{"formula": "InRuO4", "sg": "P21/c", "xc": "r2SCAN (on a learned potential's structures, which DFT didn't relax again where its forces were small, with any size correction from that potential's own relaxations)", "remark": "here with no correction for the supercell's size", "3D O vacancy migration barrier [eV]": 1.74}
{"formula": "CuS2", "sg": "Pa-3", "case": "(100) surface", "xc": "r2SCAN", "work function φ [eV]": 5.3}